Calculated properties

At the r2SCAN level, Sc₄Pt₄Bi₃Sb (space group P4̄3m, #215) shows a transverse sound velocity v_t of the polycrystalline aggregate of 2.184 km/s and an elastic Debye temperature θ_D of 257.6 K.